First-principles data

1. Ti3InN2 in P63/mmc, neutral H interstitial, 48-atom cell, from the pure elements: DFT-PBEsol energy of formation 0.37 eV
2. La$_4$InTe$_3$ in I4/mmm, neutral missing Te atom (site 1 of 2), 32-atom cell, from the pure elements: PET-OMAD-S (machine-learned potential) energy of formation 3.42 eV
3. SnSi$_4$C in Cm, neutral missing Sn atom (next to 4 Si), 36-atom cell, from the pure elements: MS2 (remark: doubtful: it includes the strain energy of another functional's geometry) energy of formation 1.19 eV
4. Y3Al4Ge2 in P31m, neutral N interstitial, 27-atom cell, from the pure elements: BEEF-vdW (remark: doubtful: it includes the strain energy of another functional's geometry) energy of formation -1.73 eV
5. GaAl$_6$PAs$_6$ in R3m, neutral antisite As on the Al sublattice (site 3 of 6), 42-atom cell, from the pure elements: OFR2 (remark: doubtful: it includes the strain energy of another functional's geometry) energy of formation 2.47 eV
6. InGa3As3Sb in R3m, neutral Sb vacancy, 32-atom cell, from the pure elements: r2SCAN+D3(BJ)-ATM energy of formation 0.86 eV
7. Cd$_4$ZnSSe$_4$ in R3m, neutral antisite S on the Se sublattice (site 1 of 4), 30-atom cell, from the pure elements: DFT-PBEsol energy of formation -0.17 eV
8. CaMoO$_4$ (calcium molybdate) in I4$_1$/amd, neutral missing Mo atom, 48-atom cell, from the pure elements: DFT (LDA) (remark: doubtful: it includes the strain energy of another functional's geometry) energy of formation 17.06 eV